Simulation summary

When Pt2Co (I41/amd) is calculated with r²SCAN, the volume is 14.2 Å³ per atom.
We ran r2SCAN+rVV10 on Zr4Sb3 (I-43d) and found that its net magnetic moment is 0.00 μB per atom.
We ran r²SCAN on C14 Ir2Mg(10-10) and found that its surface energy is 1.99 J/m².
We ran HSE06 on MoSbOF9 (P21/c) and found that its calculated band gap is 5.68 eV.
When chrysoberyl (Al2BeO4) is calculated with r²SCAN, the net magnetic moment is 0.00 μB per atom.
When Ir8Fe3(31-2) (C2/m) is calculated with r²SCAN, the surface energy is 2.34 J/m².
We ran r2SCAN+rVV10 on AlGaCu2Se4(101) (I-4) and found that its semilocal electron affinity is 4.17 eV and its semilocal ionisation energy is 5.18 eV.
When laurionite-type SrOHI is calculated with HSE06, the calculated band gap is 4.87 eV.
We ran r²SCAN on Nb2Si(321) (I4/mcm) and found that its surface energy is 2.68 J/m².
When PbSb2O6-type CaSb2O6 is calculated with an optimally tuned hybrid (PBE-based, with a spin-orbit correction), the calculated excess of the least direct gap over the band gap, by the optimally tuned hybrid is 0.35 eV.
We ran r²SCAN on VAs (Cmcm) and found that its density is 6.39 g/cm³, its energy above competing phases is -88 meV/atom, its cohesive energy is 4.43 eV/atom and its states at Fermi level is 0.29 per eV per atom. In the lab, VAs (Pnma) shows a density of 6.28 g/cm³.
We ran r2SCAN+rVV10 on FeCd3In8Sn4As16 (I-4m2) and found that its shear modulus is 27 GPa and its Young's modulus is 70 GPa.
When hexagonal GaS is calculated with HSE06, the calculated band gap is 2.25 eV. As measured, GaS (P63/mmc) has a band gap of 2.5 eV.
When the (10-2) surface of HfTe3 (P21/m) is calculated with LDA, the surface energy is 0.31 J/m².
When Cr3GaMg2S8 (R-3m) is calculated with r2SCAN+rVV10, the shear modulus is 36 GPa and the Young's modulus is 94 GPa.
When PtNi3Si4 (P21/m) is calculated with r²SCAN, the bulk modulus is 184 GPa.
When ordered Bi2Se0.75S2.25 (P-1) is calculated with HSE06+D3, the volume is 24.3 Å³ per atom.
We ran HSE06 on AlCuOS (P4/nmm) and found that its calculated band gap is 1.60 eV.
We ran HSEsol on YK3F6 (P21/c) and found that its net magnetic moment is 0.00 μB per atom.
We ran r²SCAN on Mn6SmGe6 (P6/mmm) and found that its formation energy is -0.27 eV per atom.
We ran r²SCAN on ScAsS(101) (P4/nmm) and found that its surface energy is 0.55 J/m².
When Mg6YPr (R-3m) is calculated with r²SCAN, the formation energy is -0.12 eV per atom.
We ran r²SCAN on CrFeY2O6(211) (P21/c) and found that its surface energy is 1.49 J/m².
When Nb4TiC4(001) (I4/m) is calculated with RPBE, the adsorption energy of O by RPBE is -1.832 eV.